crystal, symmetry, case, functional, V/N [Å³ per atom]
InSbO₃, R3m, at 1.5 gigapascals, DFT (PBEsol), 15.4
Ag₃Ti, P6₃/mmc, +1% biaxial strain parallel to (0001), EAM (force field), 17.6
Hg₂ZnAu₆Pt₃, Cmm2, +2% biaxial strain parallel to (100), DFT (PBEsol), 16.9
Mo₂YLaB₂N₂, P4mm, -, revTPSS, 13.8